Crystal & Space group & Case & Theory & Remark & Substitution energy [eV] \\
\hline
SrAgZnSi$_2$ & I$\bar{4}$m2 & Li$_\text{Zn}$ center, 1 in 5 & HSE06 & doubtful: it includes the strain energy of another functional's geometry & -0.2 \\
In$_4$GaAl$_2$N$_7$ & Cm & Hg$_\text{In}$ center (site 1 of 4), 1 in 8 & PBEsol & - & 3.2 \\